Computed values

r²SCAN+rVV10 run on low-cristobalite SiO2 (101) facet terminated by single silanols at 4.9/nm², C atom (in C2H6Si; bonded to 3 H and Si; one of 2 alike) of the adsorbed product of the step O-SiMe2(NMe2)* + H → O-SiMe2* + HNMe2 (earlier: SiMe2(NMe2)2 binds at O-H and loses NMe2 as HNMe2), coverage 0.61 × 10¹⁴ cm⁻² (remark: the product may have lower forms) finished: length of the C–H bond = 1.09 Å, length of the C–Si bond = 1.85 Å, z coordinate relative to the highest non-hydrogen atom of the slab without adsorbate = 2.5 Å